HSE06 predicts that Ti(Si)–Be(Si) in 4H-silicon carbide (most stable geometry for each charge state) (remark: not checked against measurements) has a relaxation volume (charge -1, Fermi level at the valence band top) of 4.7 Å³, a relaxation volume (charge -1, Fermi level at the conduction band bottom) of 4.3 Å³, a slope of the formation energy with tensile biaxial strain in the (001) plane (charge -1, Fermi level at the valence band top) of -140 meV/%, a slope of the formation energy with tensile strain under uniaxial stress along [100] (charge -1, Fermi level at the valence band top, minimum over orientations) of -66 meV/% and a slope of the formation energy with tensile strain under uniaxial stress along [100] (charge -1, Fermi level at the valence band top, maximum over orientations) of -45 meV/%.

HSE06 predicts that interstitial O near the interface of amorphous Al2O3 on amorphous In3GaZn2O8 (7.3 Å into the amorphous In3GaZn2O8 from interface 2, bonded to 1 In + 1 O + 1 Zn at charge +2, bonded to 2 In + 2 Zn at charge -2) (remark: one site in one model; a metastable level; this method missed its lab check) has a transition level above valence band of amorphous In3GaZn2O8 (+1/0) of 1.04 eV, a transition level below conduction band of amorphous In3GaZn2O8 (+1/0) of 1.22 eV, a transition level above valence band of amorphous Al2O3 (+1/0) of 1.50 eV and a transition level below conduction band of amorphous Al2O3 (+1/0) of 3.93 eV.

HSE06 gives (V_N + H) near the interface of polar-oriented GaN with overlying SiO₂ (1.3 Å deep in GaN, interface 1, Ga-face (0001) GaN/SiO₂) (remark: one site in one model; the defect moves or rebonds away from this site; includes a wider rearrangement of the stack; the passivant doesn't stay bonded at the defect; not checked against measurements) a binding energy (positive if bound) relative to a free H atom (charge -1 before and after) of 1.99 eV.

r2SCAN+rVV10 with HSE06 band edges predicts that the Auᵢ defect in GeAsSe (No. 52) (remark: a lower state may be missing; a further charge may be stable) has a highest stable charge of 1 e and a lowest stable charge of -1 e.

rev-vdW-DF2 gives MoO₂Br* → MoO₂* + Br* on the Si-terminated Mo₅Si₃(110) surface (remark: this method missed its lab check; no saddle, and the path may rise further) an energy of the proposed path's top above the adsorbed reactant of 0.40 eV.

HSE06 ΔSCF gives an added F atom (bonded to 1 Hf at 1.99 Å; 1.1 Å into the amorphous InGa3Zn2O8 from the interface) at an O vacancy with added F (charge +1; 1.1 Å into the amorphous InGa3Zn2O8 from the interface) in a stack of amorphous HfO₂ film on amorphous InGa₃Zn₂O₈ (remark: atoms' shifts narrowly missed their lab check; one small model of the interface; includes a wider rearrangement of the stack) a core-level F 1s binding energy (from the valence band maximum of amorphous InGa3Zn2O8, calibrated to one measured line) of 681.51 eV.

r2SCAN+rVV10 gives the etch step (*Si)2(*SiF)SnF + F2(g) → (*Si)(*SiF)SnF2 + *SiF (F2 breaking the Sn-Si back bond; Sn in place of the reacting Si atom) on F-terminated Si(100)-(2×1) (one F per dimer atom) (simulation box with 1.18 nm² in-plane area) a change in the cell's outward dipole (after the step, with any gaseous product gone, from the surface before the step) of -0.14 e Å.

G0W0@ωB97X-D3(BJ)//ωB97X-D3(BJ) predicts that gaseous ZnCp2 (name: bis(cyclopentadienyl)zinc) has a binding energy of occupied level 1 (counted from the highest, with levels of like energy grouped) of 7.8 eV.

HSE06-D3(BJ)//r2SCAN+rVV10 gives the ligand transfer F* + Al(C2H5)3 → C2H5* + AlF(C2H5)2, which hands C2H5 to a top Sc atom (originally bonded to 5 F) on 5-coordinated surface site of ScF₃ (100) (periodic surface cell, 1.62 nm² in area) (remark: not checked against measurements) an adsorption energy before reaction (negative if bound) of -2.09 eV, a reaction energy (from the separated reactants to the adsorbed products, before desorption) of -0.95 eV and a reaction energy (from the separated reactants to the separated products, in the surface's lowest form found) of 0.76 eV.

HSE06 on r2SCAN geometries gives an O atom (bonded to 3 In and 1 Zn; 2.69 Å from the defect) at an O vacancy holding two H (charge +2; as one H on metal and a hydroxyl; the missing O was bonded to 4 In; nearest metals In at 2.2 Å, In at 2.2 Å, In at 2.5 Å, Zn at 3.0 Å and In at 3.1 Å) in amorphous 2:1:3 indium-gallium-zinc oxide (remark: such values missed their lab check; a learned potential made the glass; includes a lasting rearrangement of the glass) a quadrupole coupling C_Q of ¹⁷O of -1.91 MHz.

r2SCAN+rVV10 gives tetragonal HfO₂:Si,Ce (P42/nmc, 3.12% Si and 3.12% Ce relative to all cations) (cell and ions relaxed to zero stress, single Hf₃₀SiCeO₆₄ SQS cell) (remark: this method missed its lab check; the tetragonal cell is distorted, and is tetragonal only on average) an energy relative to the polar Pca21 phase of 6.3 meV per formula unit.

harmonic transition-state theory on r2SCAN+rVV10//rev-vdW-DF2 gives the reaction Al(N(CH3)2)(Cp)* → Al(N(CH3)2)* + (Cp)* on Al/Cu-terminated η2-CuAl(001) (axes b < c < a) (remark: the same calculation in rev-vdW-DF2 missed its lab check on barriers) a log10 of the forward rate constant in s⁻¹ (200 °C) of 6.7, a log10 of the forward rate constant in s⁻¹ (300 °C) of 7.7, a log10 of the forward rate constant in s⁻¹ (400 °C) of 8.4 and a log10 of the backward rate constant in s⁻¹ (300 °C, per site at unit coverages) of 6.6.

ωB97M-V//ωB97X-D3(BJ) gives the gas-phase reaction HfCl₄ + PH₃ → Hf(PH₂)Cl₃ + HCl (remark: this method missed its lab check on activation energies) an activation enthalpy at 298 K (from separated reactants, singlet path) of 150.2 kJ/mol.

LDA gives zinc blende Zn0.67Mg0.33O with In on 4.17% of the cation sites and compensating vacancies on 2.08% of the cation sites (stress-free, one quasi-random Zn29Mg16In2O48 cell) (remark: not checked against measurements) a lattice constant a of 4.519 Å.

ωB97X-D3(BJ) gives gaseous Sb(tBu)Cl2 (name: (tert-butyl)dichloroantimony) a zero-point energy of 3.389 eV.

RPBE//rev-vdW-DF2 gives Br transfer from adsorbed SiBr₃Cl to the Mo/Si-terminated tetragonal MoSi₂(110) surface to give SiBr₂Cl* and Br* (remark: not checked against measurements) a reaction energy (each species adsorbed separately) of -0.60 eV.

r2SCAN gives the Sc(Mg) defect in periclase (magnesium oxide) (total magnetization (μB): 0 for q = +1, 1 for q = 0) (remark: this method missed its lab check) a transition level above valence band (+1/0) of 5.55 eV and a transition level below conduction band (+1/0) of 0.14 eV.

r2SCAN gives P(Ge)–N(O) in alpha-quartz germanium dioxide (No. 152) (most stable geometry for each charge state) (remark: not checked against measurements) a lowest principal value of the elastic dipole (positive if it expands the crystal) (charge 0) of -4.0 eV, a middle principal value of the elastic dipole (positive if it expands the crystal) (charge 0) of -2.0 eV and a highest principal value of the elastic dipole (positive if it expands the crystal) (charge 0) of -0.3 eV.

LC-ωPBE-D3(BJ)/SMD//B3LYP-D4 gives the aqueous cleavage of the Si-O bond of Si(OH)₃-OC(O)CH₃ (a cluster model of deposited SiO₂) by H₃PO₄ (plus 3 explicit H2O, etchant conc. 1 M, proceeding associatively) (remark: this method missed its lab check) a Gibbs energy barrier at 25 °C (largest rise from the reactants or any minimum reached first) of 39.5 kJ/mol and a log10 of the Eyring rate per bond in s⁻¹ (25 °C, 1 mol/L of etchant) of 5.9.

HSE06 ΔSCF on r2SCAN geometries predicts that a hydroxyl's O at interstitial H (charge +1) in amorphous In-Ga oxide (In:Ga = 1:2) (remark: a learned potential made the glass; without the cell's charged background, about 0.2 eV higher per unit of positive charge; some sites aren't minima in HSE06; some sites include a lasting rearrangement of the glass) has a core-level O 1s binding-energy shift (relative to its element's mean in the defect-free film, mean over 32 sites) of 1.31 eV, a core-level O 1s binding-energy shift (relative to its element's mean in the defect-free film, lowest of 32 sites) of 0.59 eV, a core-level O 1s binding-energy shift (relative to its element's mean in the defect-free film, highest of 32 sites) of 2.44 eV, a core-level O 1s binding-energy shift (relative to its element's mean in the defect-free film, mean over the 7 sites where it's bonded to 2 Ga) of 1.62 eV, a core-level O 1s binding-energy shift (relative to its element's mean in the defect-free film, mean over the 7 sites where it's bonded to 2 In and 1 Ga) of 1.22 eV and a core-level O 1s binding-energy shift (relative to its element's mean in the defect-free film, mean over the 10 sites where it's bonded to 1 In and 1 Ga) of 1.30 eV.

HSE06 on r2SCAN+rVV10 geometries gives W-site-doped 2H-WS₂ (P63/mmc) with an atomic ratio Sn/(W + Sn) of 4.17% (7.7×10²⁰ cm⁻³) (non-SOC calculation, bulk layered phase, ordered array of charge-neutral dopants, undoped lattice constants from r2SCAN+rVV10) (remark: not checked against measurements) a calculated band gap of the undoped host of 1.576 eV.

DD-RSH-CAM gives the Ni(B) defect in Al₇BN₈ (No. 8) (chemically ordered alloy) a distance from the Ni atom to its nearest neighbour, N (charge -2) of 2.09 Å and a displacement of the Ni atom from the lattice site (charge -2) of 0.24 Å.

RPBE//rev-vdW-DF2 gives the reaction SiH2I2* → SiH2I* + I* on Si-terminated MnP-type RhSi(011) (axes b < a < c) precovered with 4.4 PF3 per nm² (slab area 1.58 × 10⁻¹⁴ cm² per cell) (remark: the reactant is unbound in this method, so this means little) an activation barrier from the adsorbed reactant of 2.33 eV.

HSE06 ΔSCF on r2SCAN+rVV10 geometries gives a Cl atom (bonded to 3 Zn of the surface) of reacted TiCl4 (split into Cl3Ti (on F, O and Zn) and Cl (on Zn)) on fluorinated wurtzite ZnO(101̄0) (F coverage 11.9 nm⁻²) (adsorbed at a surface density of 0.75 × 10¹⁴ per cm²) (remark: not checked against measurements; the surface is metastable, as it has a lower form; other products may be lower) a core-level Cl 2p3/2 binding-energy shift (relative to Cl bonded to Ti in gaseous TiCl4) of 0.08 eV.